DFT results

AgCdAlTe3 (space group Cm) by r2SCAN+rVV10 shifted to the HSE06 gap => n_b(589 nm) 2.86, refractive index at 589 nm for light polarized at 15° to a 3.11, refractive index (589 nm, 11° from c) 3.16
CsPbPdF6 (space group Imma) by r2SCAN shifted to the HSE06 gap => RI at 589 nm (along a) 1.72, n_b(589 nm) 2.03, refractive index n_c at 589 nm 1.73
Ra3Fe3TaSi2O14 (space group P321) by r2SCAN+U shifted to the HSE06 gap => refractive index perpendicular to the c axis at 589 nm 1.89, refractive index n_c at 589 nm 1.96
Li4PuO5 (space group I4/m) by r2SCAN shifted to the HSE06 gap => refractive index perpendicular to the c axis at 589 nm 2.15, refractive index n_c at 589 nm 1.99
C9H5ClN2O2 (space group P-1) by r2SCAN+rVV10 shifted to the HSE06 gap => real part of the refractive index at 589 nm with the electric field 10° off the b axis 1.57, refractive index at 589 nm for light polarized at 11° to a 1.98, refractive index at 589 nm nearly normal to the ab plane 2.35
Na2OsO4 (space group P-62m) by r2SCAN shifted to the HSE06 gap => refractive index perpendicular to the c axis at 589 nm 2.28, refractive index n_c at 589 nm 2.48